Calculated properties

- SnN2S2 [C2/m]: HSE06 calculated min. direct gap 2.77 eV, calculated E$_{gap}$ with SO coupling 2.48 eV, calculated smallest same-k valence-to-conduction gap with SOC 2.77 eV
- strontium magnesium iridium oxide (Sr$_2$MgIrO$_6$) [No. 225]: r2SCAN shortest Ir–O bond length 1.92 angstrom, shortest Mg–O bond length 2.02 angstrom, shortest Sr–O bond length 2.79 angstrom
- intermetallic Sr$_3$Mg$_2$Al$_9$ [No. 71]: r2SCAN principal EFG component V$_{zz}$ at the Mg site -0.38 ×10²¹ V/m², Mg quadrupolar asymmetry parameter η$_Q$ 0.06, absolute value of eQV_zz/h at the magnesium nucleus 1.85 MHz, maximum magnesium nuclear quadrupole resonance (NQR) frequency 0.555 MHz
- intermetallic Sc$_4$Pd$_2$CuGa [No. 166]: r2SCAN L* (CIELAB colour) 67, CIELAB red-green coordinate a* 5, CIELAB b* 8, CIELAB chroma C* 10
- AlVO4 [Pnc2]: r2SCAN calculated band gap E$_g$ 2.13 eV
- intermetallic Sc$_2$Co$_2$In [No. 71]: r2SCAN In 5p orbital occupancy per atom 2.7, indium 5p band centre (filled states only, Fermi level at zero) -2.69 eV
- Ag5Ga3 [Pmm2]: r2SCAN imaginary dielectric function ε$_2$ (interband only) at 3 eV 8.0, imaginary dielectric function ε$_2$ (interband only) at 5 eV 3.6
- calcium lead lanthanum oxide (CaPbLa$_2$O$_6$) [No. 146]: r2SCAN electron density-of-states effective mass 0.85 m_0, effective DOS N$_c$ (T = 300 K) 2e+19 per cm³, energy difference between the first and second conduction bands 2.32 eV, m$_h$ 2.3 m_0, valence-band density-of-states effective mass 4.8 m_0, effective DOS N$_v$ (T = 300 K) 2.6e+20 per cm³
- SrZnB$_2$O$_5$ [No. 5]: r2SCAN ratio of bulk to shear moduli (K/G) 2.21, longitudinal acoustic velocity 5.26 km s⁻¹, v$_t$ 2.79 km s⁻¹, Debye sound velocity v$_D$ 3.12 km s⁻¹, Debye temperature (Θ$_D$) 408 K, minimum lattice thermal conductivity κ$_{min}$ 1.2 W/(m·K)
- C16H14N2O2S [P-1]: r2SCAN + SOC r2SCAN-calculated gap including spin-orbit effects 2.84 eV
- actinium aluminum vanadium oxide (Ac$_2$AlVO$_6$) [No. 12]: r2SCAN+U average volume of aluminum atoms by Bader partitioning 3.1 Å^3, average volume of actinium atoms by Bader partitioning 19.4 Å^3, average volume of vanadium atoms by Bader partitioning 7.5 Å^3, average volume of oxygen atoms by Bader partitioning 11.9 Å^3
- potassium iron oxide (K$_{17}$Fe$_5$O$_{16}$) [No. 8]: r2SCAN+U electron effective mass m* 0.57 m_0